First-principles data

Q: What does HSE06 ΔSCF on r²SCAN+rVV10 geometries give for a C atom (in C3H5O2; bonded to 2 O and C) of reacted EtCOOH (split into C3H5O2 (on Hf) and H (on O)) on clean (-111)-oriented monoclinic HfO2 surface (adsorbate coverage of 0.76 per nm²) (remark: its lab check passed, but had no case like this; other products may be lower; less sure, as electrons probably drifted into a level that the hole pulls down)?
A: The binding energy E_b of the carbon 1s level with respect to the vacuum level of the surface without adsorbates (calibrated to one measured line) is 294.14 eV.

Q: What does r²SCAN ΔSCF on r²SCAN+rVV10 geometries give for a C atom (in C4H10AlO3; bonded to 2 H, C and Al; one of 2 alike) of the adsorbed product of the step O-AlEt2* + O3 → O-AlEt(CH2CH2-OOOH)* (earlier: AlEt3 monomer binds at O-H and loses Et as C2H6) on hydroxylated α-cristobalite SiO2(101) (single silanols, 4.9 OH/nm²) (adsorbate coverage of 0.61 per nm²) (remark: its lab check passed, but had no case like this; the product may have lower forms)?
A: The binding energy E_b of the carbon 1s level with respect to the vacuum level of the surface without adsorbates (calibrated to one measured line) is 289.14 eV.

Task: estimate the PBEsol ΔSCF on r²SCAN+rVV10 geometries result for a C atom (bonded to 3 H and C; one of 4 alike) of intact adsorbed SiH3(NiPr2) on clean, distorted cubic TaN(100) surface (adsorbate coverage of 0.65 per nm²) (remark: its lab check passed, but had no case like this; the thin slab distorts; the surface is metastable, as it has a lower form; the slab is probably too thin, so it may be 0.4 eV off; at best metastable, as a reacted form is lower; the hole is probably overscreened in this small cell).
Answer: C 1s binding energy (referenced to the Fermi level, calibrated to one measured line) 285.50 eV

Q: What does HSE06 ΔSCF on r²SCAN+rVV10 geometries give for a C atom (in C6H17HfN2O; bonded to 3 H and C; one of 2 alike) of the adsorbed product of the step O-Hf(NEtMe)3* + H2O → O-Hf(NEtMe)2(OH)* + HNEtMe (earlier: Hf(NEtMe)4 binds at O-H and loses NEtMe as HNEtMe) on hydroxylated monoclinic ZrO2(001), with 7.5 bridging OH per nm² (coverage 0.93 per nm²) (remark: its lab check passed, but had no case like this; the product may have lower forms)?
A: The binding energy E_b of the carbon 1s level with respect to the vacuum level of the surface without adsorbates (calibrated to one measured line) is 289.48 eV.

Q: What does r²SCAN ΔSCF on r²SCAN+rVV10 geometries give for a C atom (in CHO2; bonded to H and 2 O) of reacted HCOOH (split into CHO2 (on Zn) and H (on O)) on bare w-ZnO(10-10) (adsorbate coverage of 0.75 per nm²) (remark: other products may be lower; less sure, as electrons probably drifted into a level that the hole pulls down)?
A: The binding energy E_b of the carbon 1s level with respect to the vacuum level of the surface without adsorbates (calibrated to one measured line) is 293.54 eV.

Task: estimate the r²SCAN ΔSCF on r²SCAN+rVV10 geometries result for a C atom (bonded to 2 H, C and S) of intact adsorbed HexSH on am-Al2O3 with a surface OH concentration of 7.2 per nm² (adsorbate coverage of 0.45 per nm²) (remark: its lab check passed, but had no case like this; one small patch, and a learned potential made the glass; the surface is metastable, as it has a lower form).
Answer: binding energy E_b of the carbon 1s level with respect to the vacuum level of the surface without adsorbates (calibrated to one measured line) 290.98 eV

Task: estimate the r²SCAN ΔSCF on r²SCAN+rVV10 geometries result for a C atom (in C14H18Ru; bonded to H, 2 C and Ru; one of 4 alike) of reacted Ru(EtCp)2 (rearranged) on pristine Ru(0001) (adsorbate coverage of 0.99 per nm²) (remark: its lab check passed, but had no case like this; other products may be lower).
Answer: C 1s binding energy (referenced to the Fermi level, calibrated to one measured line) 284.47 eV

Task: estimate the RPBE ΔSCF on r²SCAN+rVV10 geometries result for a C atom (bonded to 2 H, N and C) of intact adsorbed HNEtMe on pristine Cu(111) (adsorbate coverage of 1.14 per nm²) (remark: its lab check passed, but had no case like this; the hole is probably overscreened in this small cell).
Answer: C 1s binding energy (referenced to the Fermi level, calibrated to one measured line) 285.96 eV

Task: estimate the HSE06 ΔSCF on r²SCAN+rVV10 geometries result for a C atom (in C4H10O2Sb; bonded to 3 H and C; one of 2 alike) of the adsorbed product of the step N-H* + Sb(OEt)3 → N-Sb(OEt)2* + EtOH on β-Si3N4 (0001) facet functionalized with NH2 at 6.0/nm² and NH at 6.0/nm² (adsorbate coverage of 0.67 per nm²) (remark: its lab check passed, but had no case like this; the product may have lower forms; less sure, as electrons probably drifted into a level that the hole pulls down).
Answer: binding energy E_b of the carbon 1s level with respect to the vacuum level of the surface without adsorbates (calibrated to one measured line) 289.13 eV

Q: What does r²SCAN ΔSCF on r²SCAN+rVV10 geometries give for a C atom (bonded to 3 H and C; one of 2 alike) of intact adsorbed iPrOH on pristine Ta(110) (adsorbate coverage of 0.81 per nm²) (remark: at best metastable, as a reacted form is lower)?
A: The C 1s binding energy (referenced to the Fermi level, calibrated to one measured line) is 285.38 eV.

Q: What does r²SCAN ΔSCF on r²SCAN+rVV10 geometries give for a C atom (in C2F3O2; bonded to 2 O and C) of reacted CF3COOH (split into C2F3O2 (on Cu) and H (on O)) on clean Cu2O(111) slab (adsorbate coverage of 0.81 per nm²) (remark: its lab check passed, but had no case like this; another termination may be more stable; the surface is metastable, as it has a lower form; includes a rearrangement of the slab; other products may be lower; less sure, as electrons probably drifted into a level that the hole pulls down)?
A: The binding energy E_b of the carbon 1s level with respect to the vacuum level of the surface without adsorbates (calibrated to one measured line) is 293.03 eV.

Q: What does r²SCAN ΔSCF on r²SCAN+rVV10 geometries give for a C atom (bonded to O and Co, and to 3 Mo of the surface; one of 4 alike) of intact adsorbed dicobalt hexacarbonyl tert-butylacetylene on pristine Mo(110) (adsorbate coverage of 0.65 per nm²) (remark: its lab check passed, but had no case like this; partly dissociated, with a bond stretched by over 18%)?
A: The C 1s binding energy (referenced to the Fermi level, calibrated to one measured line) is 284.62 eV.